Computed values

NdYCu2O4 [P-3m1] / r2SCAN shifted to the HSE06 gap / ordinary refractive index at 589 nm: 2.20 / real part of the refractive index for E ∥ c at 589 nm: 2.03